crystal; space group; case; theory; remark; surface energy [J m-2]
Tb2Zn3Ge5; Pm, No. 6; (102) surface plane; r²SCAN; -; 0.71
Mn2Ir; I4/mmm; (001) surface; r²SCAN; -; 1.66
Fe4AlGeO8; P213; (110) surface; r²SCAN; may be polar; 1.39
Mg2(BO3)(OH); P21; (001) surface; r²SCAN+rVV10; -; 0.66
YCoC; P42/mmc, No. 131; (001) surface plane; GGA-PBEsol; -; 1.90
Cu2FeAlTe4; P-4m2, No. 115; (103) surface plane; r²SCAN; may be polar; 0.34
Li2Mn2GeO5; Cm, No. 8; (010) surface plane; r²SCAN; -; 0.81
Fe2Pd3CuAl6; P-3m1, No. 164; (11-20) surface plane; r²SCAN; -; 1.46
Ta4Si3; I-43d, No. 220; (110) surface plane; r²SCAN; -; 2.01
FeThN2; P4/mmm, No. 123; (001) surface plane; r²SCAN; -; 1.83
orthorhombic-I hafnium oxide; Pbca, No. 61; (011) surface plane; r²SCAN; -; 1.68
Co2Rh; I4/mmm; (103) surface; r²SCAN; -; 2.28